Simulation summary

CH$_3$CH$_2$CH$_2$CH$_3$ adsorbate on NbSi$_2$(10$\bar{1}$2), Si-terminated by r2SCAN+rVV10//rev-vdW-DF2 (remark: the same calculation in rev-vdW-DF2 missed its lab check on binding energies) => harmonic-oscillator adsorption free energy at 10 Pa, 200 °C 0.71 eV, harmonic-oscillator adsorption free energy at 10 Pa, 300 °C 0.93 eV, harmonic-oscillator adsorption free energy at 10 Pa, 400 °C 1.14 eV
CH3CH(CH3)OH adsorbed on Rh(111) by r2SCAN+rVV10//rev-vdW-DF2 (remark: the same calculation in rev-vdW-DF2 missed its lab check on binding energies; the slab's lower magnetic state isn't used) => harmonic-oscillator adsorption free energy at 10 Pa, 200 °C 0.20 eV, harmonic-oscillator adsorption free energy at 10 Pa, 300 °C 0.45 eV, harmonic-oscillator adsorption free energy at 10 Pa, 400 °C 0.69 eV